[r2SCAN+rVV10] Ni4GeSi3 (space group No. 146) (remark: doubtful: it includes the strain energy of another functional's geometry): formation energy = -0.29 eV/atom